r²SCAN+U run on BaLa2Mn2O7 (I4/mmm) finished: electronic DOS at the Fermi energy = 0.081 per eV per atom
r2SCAN run on BaZn3Al3 (P21/m) finished: electronic DOS at the Fermi energy = 0.32 per eV per atom